H-decorated Σ9 (114)[1-10] symmetric tilt grain boundary in bcc Mo, interstitial, 4.75 solute atoms per nm²; r²SCAN; min. H-Mo interatomic distance, d_min: 2.06 Å; q_Bader(H solute): -0.45 e; grain boundary expansion relative to the clean boundary, measured along the boundary normal: 0.07 Å